First-principles data

LAK ΔSCF on r2SCAN geometries run on a-In–Ga–Zn–O with cation ratio In:Ga:Zn = 2:1:3, nearest metal to an H on metal at interstitial H (charge -1) (remark: not checked against measurements; a learned potential made the glass; some sites aren't minima in HSE06; most sites probably have a lower form) finished: 1σ of the Zn 2p CLS (N = 4 sites with Zn as that atom) = 0.48 eV
LAK ΔSCF on r2SCAN geometries run on a-InGaZnO₄ cooled at a rate of 3 × 10¹² K/s, nearest metal to an H on metal at an O vacancy holding one H (charge -1; with two electrons trapped on metals) (remark: not checked against measurements; a learned potential made the glass; some sites may ionize in a larger cell; most sites are probably less stable than at charge +1) finished: 1σ of the Zn 2p CLS (N = 7 sites with Zn as that atom) = 0.25 eV
LAK ΔSCF on r2SCAN geometries run on a-In–Ga–Zn–O with cation ratio In:Ga:Zn = 5:1:6, nearest metal to an H on metal at an O vacancy holding one H (charge +1) (remark: not checked against measurements; a learned potential made the glass; some sites include a lasting rearrangement of the glass) finished: 1σ of the Zn 2p CLS (N = 4 sites with Zn as that atom) = 0.13 eV
HSE06 ΔSCF on r2SCAN geometries run on a-In–Ga–Zn–O with cation ratio In:Ga:Zn = 5:1:3, metal atom (of those within 4 Å) whose 1s level changes most at interstitial H (charge +1) (remark: not checked against measurements; a learned potential made the glass; some sites aren't minima in HSE06; some sites include a lasting rearrangement of the glass) finished: 1σ of the Zn 2p CLS (N = 6 sites with Zn as that atom) = 0.16 eV
LAK ΔSCF on r2SCAN geometries run on amorphous Ga-Zn oxide (Ga:Zn = 1:5), nearest metal to an H on metal at an O vacancy holding one H (charge +1) (remark: not checked against measurements; a learned potential made the glass; some sites include a lasting rearrangement of the glass) finished: 1σ of the Zn 2p CLS (N = 4 sites with Zn as that atom) = 0.31 eV
LAK ΔSCF on r2SCAN geometries run on a-InZnO (In:Zn = 1:2), metal with a share of the trapped electrons at interstitial H (charge -1; with two electrons trapped on metals) (remark: not checked against measurements; a learned potential made the glass; most sites may ionize in a larger cell; most sites are probably less stable than at charge +1) finished: 1σ of the Zn 2p CLS (N = 4 sites with Zn as that atom) = 0.28 eV
LAK ΔSCF on r2SCAN geometries run on a-InZnO (In:Zn = 1:3), nearest metal to an H on metal at an O vacancy holding two H (charge +2) (remark: not checked against measurements; a learned potential made the glass) finished: 1σ of the Zn 2p CLS (N = 4 sites with Zn as that atom) = 0.31 eV
LAK ΔSCF on r2SCAN geometries run on a-In–Ga–Zn–O with cation ratio In:Ga:Zn = 4:1:1, nearest metal to an H on metal at interstitial H (charge -1) (remark: not checked against measurements; a learned potential made the glass; some sites include a lasting rearrangement of the glass; most sites probably have a lower form) finished: 1σ of the Zn 2p CLS (N = 5 sites with Zn as that atom) = 0.11 eV
HSE06 ΔSCF on r2SCAN geometries run on a-InZnO (In:Zn = 1:5), metal atom (of those within 4 Å) whose 1s level changes most at interstitial H (charge +1) (remark: not checked against measurements; a learned potential made the glass; most sites include a lasting rearrangement of the glass) finished: 1σ of the Zn 2p CLS (N = 7 sites with Zn as that atom) = 0.24 eV
r2SCAN ΔSCF run on a-In–Ga–Zn–O with cation ratio In:Ga:Zn = 3:1:2, nearest metal to an H on metal at an O vacancy holding one H (charge -1; with two electrons trapped on metals) (remark: not checked against measurements; a learned potential made the glass; some sites may ionize in a larger cell; most sites are probably less stable than at charge +1) finished: 1σ of the Zn 2p CLS (N = 4 sites with Zn as that atom) = 0.15 eV
r2SCAN ΔSCF run on a-InZnO (In:Zn = 1:1), metal atom (of those within 4 Å) whose 1s level changes most at interstitial H (charge +1) (remark: not checked against measurements; a learned potential made the glass; some sites aren't minima in HSE06; some sites include a lasting rearrangement of the glass) finished: 1σ of the Zn 2p CLS (N = 7 sites with Zn as that atom) = 0.30 eV
LAK ΔSCF on r2SCAN geometries run on a-In–Ga–Zn–O with cation ratio In:Ga:Zn = 3:1:1, nearest metal to an H on metal at an O vacancy holding one H (charge -1; with two electrons trapped on metals) (remark: not checked against measurements; a learned potential made the glass; most sites may ionize in a larger cell; most sites are probably less stable than at charge +1) finished: 1σ of the Zn 2p CLS (N = 5 sites with Zn as that atom) = 0.49 eV
r2SCAN ΔSCF run on amorphous In-Ga-Zn oxide (In:Ga:Zn = 1:1:2), metal with a share of the trapped electrons at interstitial H (charge -1; with two electrons trapped on metals) (remark: not checked against measurements; a learned potential made the glass; some sites may ionize in a larger cell; some sites include a lasting rearrangement of the glass; most sites are probably less stable than at charge +1) finished: 1σ of the Zn 2p CLS (N = 8 sites with Zn as that atom) = 0.20 eV
LAK ΔSCF on r2SCAN geometries run on a-In–Ga–Zn–O with cation ratio In:Ga:Zn = 1:4:1, random atom, defect-free (remark: not checked against measurements; a learned potential made the glass) finished: 1σ spread of the Zn 2p core-level binding-energy shift over 4 sites = 0.30 eV
LAK ΔSCF on r2SCAN geometries run on a-In–Ga–Zn–O with cation ratio In:Ga:Zn = 1:3:6, metal with a share of the trapped electrons at an O vacancy holding one H (charge -1; with two electrons trapped on metals) (remark: not checked against measurements; a learned potential made the glass; most sites may ionize in a larger cell; some sites include a lasting rearrangement of the glass; most sites are probably less stable than at charge +1) finished: 1σ of the Zn 2p CLS (N = 9 sites with Zn as that atom) = 0.33 eV
HSE06 ΔSCF on r2SCAN geometries run on amorphous In-Ga-Zn oxide (In:Ga:Zn = 4:2:3), metal atom (of those within 4 Å) whose 1s level changes most at an O vacancy (charge +2) (remark: not checked against measurements; a learned potential made the glass; some sites aren't minima in HSE06; some sites include a lasting rearrangement of the glass) finished: 1σ of the Zn 2p CLS (N = 11 sites with Zn as that atom) = 0.39 eV